Calculated properties

SevenNet-l3i5 (machine-learned potential) gives MgRe4O8 (R-3m, no. 166) (remark: doubtful: it relaxed to a cell whose proportions differ from the given one's by over 8%; without LO-TO splitting) an ω_max(Γ) of 777 cm^-1.

GGA-PBEsol predicts that CoAl2 (P-3m1, no. 164) (treated as non-magnetic) has a density of states within about 0.4 eV of the Fermi energy of 0.662 states/eV per atom.